DFT results

the Ni3Be2 (001) surface (I4/mmm) was studied in PET-MAD, on structures that it relaxed and DFT didn't (remark: on the second side of (001), nearest to Ni), where its dissociative adsorption barrier of gas-phase H2O (MLIP, on MLIP-relaxed structures) equals 0.01 eV, its ΔE‡(H2O* dissociation, MLIP//MLIP) equals 0.64 eV, its E_TS for H2O dissociation (relaxed and evaluated with an ML potential) equals 0.01 eV and its H2O dissociation final-state energy E_FS (adjacent fragments, ML potential energies and geometries) equals -1.23 eV.